{"formula": "nitrided SiO2/Si(001)", "case": "Si atom (bonded to 2 O at 1.61 to 1.66 Å, 1 N at 1.74 Å and 1 Si at 2.36 Å; 1.1 Å into the amorphous SiO2 from the interface) in a stack", "xc": "HSE06 ΔSCF", "remark": "atoms' shifts narrowly missed their lab check; one small model of the interface; the frozen core made Si's shifts 12% too large in test molecules; includes this model's interface dipole", "Si 2p binding energy shift relative to the average inside the Si layer [eV]": 2.51}